Simulation summary

compound, space group, case, theory, remark, density of states within about 0.2 eV of the Fermi level [states/eV per atom]
Ni3Ti, Pmmn, 15 GPa, HSE06 hybrid DFT, "doubtful: the average over energy may be far from the value at the Fermi level itself, and can even change the other way", 0.243
MgBiF6, R-3m, at 8 GPa, SCAN, -, 0.308